First-principles data

According to r2SCAN meta-GGA, an unsupported (111) film with a thickness of 0.18 nm, made of molybdenum (Mo) in Im-3m, #229 (number of atomic layers N = 2) (remark: this method missed its lab check on elements' work functions; magnetic here, unlike the bulk, perhaps spuriously; counted from a Fermi level inside its gap) has a work function of 4.48 eV.